Compound & Theory & d_TS(ad–O), shortest, lowest-barrier hop [Å] & Transition-state height above the clean surface's topmost atom, for the lowest-barrier hop [Å] & Bader charge at the saddle point of the lowest-barrier hop [e] & Magnitude of the adatom's Hirshfeld spin moment at the transition state of the lowest-barrier hop [μ_B] \\
\hline
a single Mg adatom on bare anatase TiO2(101) & r2SCAN+rVV10 & 1.94 & 1.18 & 1.07 & 0.71 \\